Computed values

Compound  Space group  Functional  Result
HfCoNiPt  Pmmm  r2SCAN  L* 82; a* value -2; b* 1; CIE 1976 a,b chroma 2
Co₅Pt  Cmmm  r2SCAN  g(E_F) 0.68 per eV per atom
Ba₄Bi₃FeO₁₂  Im-3m  r2SCAN+U  formation energy from the elements -2.1 eV/atom
Y₆Sb₂As₃Te  C2/m  r2SCAN+rVV10  Sb-site V_zz -0.74 ×10²¹ V/m²; EFG asymmetry parameter η at the Sb site 0.83; abs(C_Q) for Sb 9.66 MHz; highest ν_NQR(Sb) 2.63 MHz; Te-site V_zz 2.91 ×10²¹ V/m²; EFG asymmetry parameter η at the Te site 0.90